First-principles data

DFT-r2SCAN run on B diffusion along the Σ19 (116)[1-10] symmetric tilt grain boundary in bcc Mo (remark: this method missed its lab check) finished: segregation energy from its most stable site in bulk Mo (negative if bound) = -3.41 eV